Computed values

the reaction MoF5* → MoF4* + F* on Mo(110) precovered with 10.7 Si per nm², 1.12 nm² cell by harmonic transition-state theory on optB88-vdW//rev-vdW-DF2 (remark: the same calculation in rev-vdW-DF2 missed its lab check on clean surfaces' barriers; may be too fast, as any rise to the separated fragments isn't counted) => log10 of the probability of reaction per surface impingement from the gas at 300 °C 0.0
reaction Ir(CH2CHCHCH2)(Cp)* → Ir(CH2CHCHCH2)* + (Cp)* on Ir(111) precovered with 1.9 (Cp) per nm², simulation cell of 1.61 nm² in the surface plane by harmonic transition-state theory on rev-vdW-DF2 (remark: this method missed its lab check on clean surfaces' barriers; the layer has a lower arrangement that the search missed; any barrier to entering the layer is left out; DFT didn't follow the whole path; may be too fast, as any rise to the separated fragments isn't counted) => common logarithm of the reaction probability per surface collision from the gas phase at 300 °C, layer blocking not included -5.8
the reaction Si2Cl6* → 2 SiCl3* on Ni/Si-terminated NiSi(111) precovered with 0.6 iPr-dad per nm², 1.54 nm² cell, iPr-dad: 1,4-diisopropyl-1,4-diazabutadiene by harmonic transition-state theory on RPBE//rev-vdW-DF2 (remark: only an estimate, as no saddle converged; may be too fast, as any rise to the separated fragments isn't counted) => common logarithm of the reaction probability per surface collision from the gas phase at 300 °C, layer blocking not included -17.7
reaction Rh(C2H4)2(Cp)* → Rh(C2H4)(Cp)* + C2H4* on Rh(100) by harmonic transition-state theory on RPBE//rev-vdW-DF2 (remark: an earlier saddle may be higher) => log10 of the probability of reaction per surface impingement from the gas at 300 °C -0.2
reaction SiH3N(CH3)2* → N(CH3)2* + SiH3* on Si-terminated MnP-type RhSi(011) (axes b < a < c) precovered with 3.8 N(CH3)2 per nm², simulation cell of 1.58 nm² in the surface plane by harmonic transition-state theory on r2SCAN+rVV10//rev-vdW-DF2 (remark: the same calculation in rev-vdW-DF2 missed its lab check on clean surfaces' barriers; the layer rearranges into a higher form than its reference, and a lower one may exist; any barrier to entering the layer is left out; only an estimate, as no saddle converged; may be too fast, as any rise to the separated fragments isn't counted) => common logarithm of the reaction probability per surface collision from the gas phase at 300 °C, layer blocking not included -3.5
HCOOH* → CHOH* + O* on Ru(10-15) at a p-cymene precoverage of 0.6 nm⁻², 1.69 nm² cell, cymene: p-cymene by harmonic transition-state theory on r2SCAN+rVV10//rev-vdW-DF2 (remark: the same calculation in rev-vdW-DF2 missed its lab check on clean surfaces' barriers; the barrier may be far too high, as the path may not begin at the reactant's lowest pose; the search may have missed a lower arrangement of the layer; any barrier to entering the layer is left out) => common logarithm of the reaction probability per surface collision from the gas phase at 300 °C, layer blocking not included 0.0
the reaction Al(CH3)2Cl* → Al(CH3)Cl* + CH3* on Al-terminated Al3Ti(110) precovered with 3.6 N(CH3)2 per nm², 1.4 nm² cell by harmonic transition-state theory on RPBE//rev-vdW-DF2 (remark: the layer rearranges into a higher form than its reference, and a lower one may exist; no saddle, as the path falls straight to the products; may be too fast, as any rise to the separated fragments isn't counted) => common logarithm of the reaction probability per surface collision from the gas phase at 300 °C, layer blocking not included -18.1
the reaction SiCl4* → SiCl3* + Cl* on Si-terminated tetragonal WSi2(112) precovered with 8.0 Cl per nm², 1.24 nm² cell by harmonic transition-state theory on RPBE//rev-vdW-DF2 (remark: the layer has a lower arrangement that the search missed; the barrier may be too high, as the path starts above the reactants' lowest state; the surface itself rearranges; the layer rearranges into a higher form than its reference, and a lower one may exist; may include a further rebuilding of the surface; may be too fast, as any rise to the separated fragments isn't counted) => common logarithm of the reaction probability per surface collision from the gas phase at 300 °C, layer blocking not included -46.0
the reaction Cu(hfac)(cod)* → Cu(cyclo[CH2CH2CHCHCH2CHCHCH])(hfac)* + H* on Al-terminated θ-CuAl2(001) precovered with 21.9 Cu per nm², 1.83 nm² cell, cod: 1,5-cyclooctadiene, hfac: hexafluoroacetylacetonate by harmonic transition-state theory on optB88-vdW//rev-vdW-DF2 (remark: the same calculation in rev-vdW-DF2 missed its lab check on clean surfaces' barriers; the barrier may be far too high, as the path may not begin at the reactant's lowest pose; counts from the reactant's rearranged layer; the top may be too high, as its layer is in a higher form than the reactant's; the layer is metastable; may be too fast, as any rise to the separated fragments isn't counted) => log10 of the probability of reaction per surface impingement from the gas at 300 °C 0.0
reaction Ni(CH2CHCH2)(Cp)* → Ni(CH2CHCH)(Cp)* + H* on Ni-terminated δ-Ni2Si(100) (axes b < a < c) precovered with 22.9 Ni per nm², simulation cell of 1.05 nm² in the surface plane by harmonic transition-state theory on rev-vdW-DF2 (remark: this method missed its lab check on clean surfaces' barriers; the barrier may be too high, as the path starts above the reactants' lowest state; the program warned about an electronic state; may be too fast, as any rise to the separated fragments isn't counted) => log10 of the probability of reaction per surface impingement from the gas at 300 °C 0.0
fragmentation of surface-bound SiH3CH3 into CH3 and SiH3 adsorbates on Si-terminated NbSi2(10-12) after preadsorption of 16.3 × 10¹⁴ F atoms/cm², simulation cell of 1.53 nm² in the surface plane by harmonic transition-state theory on rev-vdW-DF2 (remark: this method missed its lab check on clean surfaces' barriers; the layer has a lower arrangement that the search missed; the surface itself rearranges; the layer rearranges into a higher form than its reference, and a lower one may exist; may include a further rebuilding of the surface; a lower path, on which other bonds change too, may exist) => common logarithm of the reaction probability per surface collision from the gas phase at 300 °C, layer blocking not included -42.0
Cl loss from Si2Cl6* to give SiCl2SiCl3* and Cl* on the Si-terminated (111) facet of CoSi2 already carrying 16.1 Si adatoms per nm², simulation cell of 1.12 nm² in the surface plane by harmonic transition-state theory on RPBE//rev-vdW-DF2 (remark: may be too fast, as any rise to the separated fragments isn't counted) => log10 of the probability of reaction per surface impingement from the gas at 300 °C -19.3
the reaction SiH3CH3* → SiH2CH3* + H* on Si-terminated PtSi(011) (axes b < a < c) precovered with 4.4 PF3 per nm², 1.58 nm² cell by harmonic transition-state theory on rev-vdW-DF2 (remark: this method missed its lab check on clean surfaces' barriers; the layer has a lower arrangement that the search missed; counts from the reactant's rearranged layer; the search may have missed a lower arrangement of the layer; any barrier to entering the layer is left out) => common logarithm of the reaction probability per surface collision from the gas phase at 300 °C, layer blocking not included -6.4
SiH2I–I bond-breaking step SiH2I2* → SiH2I* + I* on Si-terminated NiSi2(111) with 1.7 PF3 nm⁻² preadsorbed, simulation cell of 1.15 nm² in the surface plane by harmonic transition-state theory on r2SCAN+rVV10//rev-vdW-DF2 (remark: the same calculation in rev-vdW-DF2 missed its lab check on clean surfaces' barriers; any barrier to entering the layer is left out; only an estimate, as no saddle converged) => common logarithm of the reaction probability per surface collision from the gas phase at 300 °C, layer blocking not included -1.2
the reaction Co(Me-amd)2* → Co(CH3NC(CH3)NCH2)(Me-amd)* + H* on Co/Si-terminated CoSi(100) precovered with 6.4 Cl per nm², 1.56 nm² cell, Me-amd: N,N'-dimethylacetamidinate by harmonic transition-state theory on RPBE//rev-vdW-DF2 (remark: the barrier may be far too high, as the path may not begin at the reactant's lowest pose; the surface itself rearranges; the layer rearranges into a higher form than its reference, and a lower one may exist; the barrier may be too low, as DFT didn't follow the whole path; may be too fast, as any rise to the separated fragments isn't counted) => common logarithm of the reaction probability per surface collision from the gas phase at 300 °C, layer blocking not included -34.3
reaction Ru(chd)(CO)3* → Ru(cyclo[CH2CHCHCHCHCH])(CO)3* + H* on Al-terminated RuAl(100) precovered with 1.2 chd per nm², 1.61 nm² cell, chd: 1,3-cyclohexadiene by harmonic transition-state theory on RPBE//rev-vdW-DF2 (remark: any barrier to entering the layer is left out; may be too fast, as any rise to the separated fragments isn't counted) => common logarithm of the reaction probability per surface collision from the gas phase at 300 °C, layer blocking not included -20.8